Relaxed structures from a DFT study of Pd on Sc's site in ScAl7N8 (Cm)

They can include metastable forms and reference structures, such as a clean host or a free molecule. Learned potentials proposed many of the starting structures, and made any amorphous part.

A periodic cell (Al28N32PdSc3, charge -2, net moment 1 μB), relaxed in DD-RSH-CAM with forces of up to 0.10 eV/Å left:
64
Lattice="-5.0116 6.3218 5.4805 5.0116 6.3218 -5.4805 -5.0257 6.3218 -5.484" pbc="T T T"
Al 0.003 11.049 -8.255
N -0.636 9.471 -7.401
Al -2.516 9.484 -7.329
Al -2.442 12.641 -7.295
N -0.533 12.641 -7.288
Al -2.523 15.804 -7.321
Pd -4.745 6.466 -5.586
Al -0.132 6.315 -5.45
N 1.858 6.316 -5.463
Al -5.004 9.409 -5.458
N -3.03 9.489 -5.464
Sc -0.009 9.492 -5.477
N 2.042 9.485 -5.489
N -2.961 12.644 -5.467
N -3.04 15.798 -5.463
Al -5.015 15.857 -5.439
Al 2.535 7.872 -4.561
Al -2.459 7.886 -4.546
N -0.566 7.858 -4.459
N -5.685 8.039 -4.463
N -5.605 10.962 -4.519
Al -2.465 11.077 -4.528
N -0.585 11.155 -4.488
Al -2.462 14.212 -4.525
N -5.6 14.3 -4.519
N -5.652 17.233 -4.451
Al -5.016 7.903 -2.773
Al -4.995 11.03 -2.758
Al -4.994 14.251 -2.754
N -3.084 4.727 -2.722
Al 0.038 4.751 -2.723
N 1.936 4.764 -2.707
N -3.091 7.911 -2.734
Al 0.034 7.893 -2.72
N 1.932 7.88 -2.704
N -3.095 11.032 -2.731
Al 0.002 11.115 -2.694
N -3.096 14.253 -2.728
N -0.723 12.65 -2.007
Al -2.521 6.32 -1.853
N -0.633 6.323 -1.933
N -5.652 9.484 -1.933
N -5.526 12.639 -1.896
Al -2.446 3.163 -1.824
N -0.535 3.167 -1.822
Al -2.444 9.478 -1.83
N -0.532 9.483 -1.82
Al -2.539 12.643 -1.8
Al -7.444 12.65 -1.843
Al -4.993 6.326 0.042
N -3.033 6.319 0.013
Sc -0.004 6.311 -0.003
Sc -5.01 9.47 -0.003
N -2.957 9.477 -0.017
N -7.584 12.622 -0.004
Al -2.46 4.712 0.94
Al -2.453 7.928 0.933
Al -7.47 11.062 0.95
Al -2.438 11.087 0.918
N -5.591 7.819 0.994
N -5.575 11.095 1.022
N -3.067 7.897 2.735
N -3.082 4.753 2.75
Al -4.994 7.853 2.803

A periodic cell (Al28N32PdSc3, charge -3), relaxed in DD-RSH-CAM with forces of up to 0.15 eV/Å left:
64
Lattice="-5.0116 6.3218 5.4805 5.0116 6.3218 -5.4805 -5.0257 6.3218 -5.484" pbc="T T T"
Al -0.001 11.066 -8.262
N -0.637 9.479 -7.404
Al -2.514 9.485 -7.329
Al -2.439 12.643 -7.291
N -0.532 12.643 -7.272
N -2.427 6.306 -5.463
Al -0.232 6.318 -5.451
N 1.826 6.321 -5.462
Al -5.002 9.377 -5.452
N -3.028 9.496 -5.464
Sc -0.008 9.488 -5.476
N 2.044 9.479 -5.498
Sc -5.023 12.639 -5.481
N -2.955 12.644 -5.461
N -3.035 15.793 -5.462
Al -5.008 15.899 -5.448
Al 2.549 7.862 -4.562
Al -2.489 7.88 -4.54
N -5.597 10.962 -4.534
Al -2.457 11.077 -4.518
N -0.576 11.144 -4.487
Al -2.455 14.21 -4.517
N -5.594 14.319 -4.535
N -0.571 7.882 -4.438
N -5.688 8.045 -4.432
N -5.667 17.255 -4.448
Al -5.014 7.898 -2.777
Al -5.014 11.031 -2.761
Al -5.012 14.253 -2.761
N -3.089 4.727 -2.716
Al 0.038 4.745 -2.711
N 1.934 4.768 -2.699
N -3.09 7.915 -2.715
Al 0.033 7.897 -2.713
N 1.928 7.875 -2.695
N -3.115 11.026 -2.733
Al 0.017 11.127 -2.661
N -3.114 14.259 -2.731
N -0.775 12.639 -2.061
Al -2.52 6.321 -1.85
N -0.634 6.321 -1.926
N -5.649 9.486 -1.917
N -5.551 12.644 -1.925
Al -2.448 3.157 -1.826
N -0.537 3.161 -1.816
Al -7.526 9.479 -1.845
Al -2.445 9.486 -1.828
N -0.535 9.483 -1.816
Al -7.518 12.642 -1.822
Al -2.564 12.642 -1.796
Pd -9.595 12.722 -0.235
N -3.027 6.32 0.013
Sc -5.008 9.473 0.006
N -2.957 9.486 -0.018
Al -4.99 6.321 0.057
Al -2.449 4.7 0.929
Al -2.445 7.939 0.927
Al -7.484 11.066 0.949
Al -2.448 11.105 0.914
N -5.586 7.82 0.997
N -5.574 11.075 1.046
N -3.07 4.728 2.72
N -3.063 7.914 2.714
Al -4.989 7.835 2.83
